First-principles data

With r²SCAN+D3(BJ), we obtain for TiAsSe4 (P2/m) a volume of 22.7 Å³ per atom.
With r2SCAN, we obtain for W2Mo (Cmcm) a volume of 15.9 Å³ per atom.
With PBEsol, we obtain for Ba2P (Fd-3m) a volume of 47.3 Å³ per atom.
Calculations on Ti2Co3NiAl10 (Amm2) with r²SCAN+rVV10 yield a volume of 13.5 Å³ per atom.